Computed values

InGaScAlO6 [R3]; GGA-PBE (remark: doubtful: it includes the strain energy of another functional's geometry); alloy formation enthalpy from the R3 parent compounds InGaAl2O6 and InGaSc2O6: 17.17 meV/atom
Hf2N2S (11-20) [P63/mmc], 5.4-Å-thick slab; GGA-PBE; ionisation energy: 6.28 eV